With r2SCAN on HSE06 geometries, we obtain for a Ru$_{i}$ center in α-Al$_{2}$O$_{3}$ (charge +3, spin 1/2, about C1 symmetry, nucleus: Ru with 6 O at 1.93 to 2.07 Å and 1 Al at 2.26 Å, part of the defect and with the most spin) (remark: transition-metal guests' couplings missed their lab check; the orbital term is left out, and may be large) a ¹⁰¹Ru isotropic hyperfine constant of 89.5 MHz and a b(¹⁰¹Ru) [A∥ = a + 2b] of 29.1 MHz.